formula; symmetry; method; volume per atom [Å³/atom]
tetragonal CsCuBr2Cl; I4/mmm; r2SCAN+rVV10; 28.3
Fr2LiMnH6; P-3m1; DFT-r2SCAN; 17.1